DFT results

Formula & Space group & Theory & Result \\
\hline
Ni5ZrP2 & Immm & r²SCAN & elastic constant C11 311 GPa; elastic constant C12 123 GPa; elastic constant C13 150 GPa; elastic constant C22 405 GPa; elastic constant C23 136 GPa; elastic constant C33 328 GPa \\
Al3Pd4Mn & R-3m & r²SCAN & elastic constant C11 255 GPa; elastic constant C12 126 GPa; elastic constant C13 103 GPa; elastic constant C33 274 GPa; elastic constant C44 46.6 GPa; elastic constant C14 -29.9 GPa \\